{"compound": "In2TeS", "space_group": "Pmn21", "method": "r²SCAN", "remark": "doubtful: it relaxed to a cell whose proportions differ from the given one's by over 8%", "enthalpy of formation [eV/atom]": -0.5}